Computed values

| Formula | Space group | Method | Result |
|---|---|---|---|
| orthorhombic Ge7C | Amm2 | GFN1-xTB (tight binding) | lowest ω_opt(Γ) (< 0 if imaginary) -96.11 cm-1 |
| cubic double perovskite lead scandium tantalum oxide | - | GGA-PBE | V/N 13.8 Å³/atom |